Simulation summary

- sapphire (Al2O3), complex formed by Al-site Ca and Al-site Ca: HSE (remark: the host may rearrange around Ca_Al–Ca_Al(+1)) binding energy (positive if they attract) (Ca_Al(0) + Ca_Al(+1) → Ca_Al–Ca_Al(+1)) 1.01 eV
- ordered In0.5Al0.5Sb (space group #115), antisite Sb on the Al sublattice: HSE transition level above valence band (+2/+1) 0.34 eV, transition level below conduction band (+2/+1) 0.92 eV, transition level above valence band (+1/0) 0.71 eV, transition level below conduction band (+1/0) 0.55 eV
- Ge2HfO6 (space group #15), (11-1) slab, top layer O, then Ge, from the bulk band edges: HSE ionization energy 9.51 eV
- Sr3YCoO6 (space group R-3c), (10-11) surface, ending in half a plane of O over Co and, on the other side, ending in half a plane of O over O and Sr: r2SCAN+U mean surface energy 1.60 J/m², mean tensile surface stress averaged over directions -0.2 N/m
- C2TaZr2 (space group #15): r²SCAN volume 14.8 Å³ per atom
- C8H13CdCl2N5O4 (space group #2), self-trapped electron: r2SCAN+rVV10 trapping energy 0.48 eV, level below conduction band 1.14 eV, distortion energy 0.66 eV
- NiTe2 (space group Pa-3): r²SCAN nearest neighbours (Ni–Te) 2.68 Å
- chalcopyrite MgSnAs2 (space group I-42d), Sm on Mg's site, in the growth that favours it most: r2SCAN+rVV10 with HSE06 band edges formation energy with Fermi level in mid gap 1.70 eV